First-principles data

Calculations on an Al vacancy near the interface of Si3N4 on the polar faces of Al0.25Ga0.75N (3.2 Å into the Al0.25Ga0.75N from interface 1, the metal face, (0001), of Al0.25Ga0.75N against Si3N4, at a site bonded to 4 N) with TASK (remark: one site in one model; shallow levels aren't counted; a nearby site is lower; a lower state of another sort isn't counted; the defect moves or rebonds away from this site; a broken-symmetry spin state) yield a lowest-energy charge state with the Fermi level at the Al0.25Ga0.75N valence band edge of 1 e and a stable charge state for the Fermi level at the Al0.25Ga0.75N conduction band minimum of -3 e.